Calculated properties

* Al₂S₂Se [I4₁md, tetragonal]: GGA-PBEsol hole eff. mass (directional harmonic avg.) 1.837 m_e, G_VRH 19.49 GPa, VRH Young's modulus 47.80 GPa, stiffness matrix element C11 70.22 GPa, stiffness matrix element C12 10.37 GPa, stiffness matrix element C13 13.40 GPa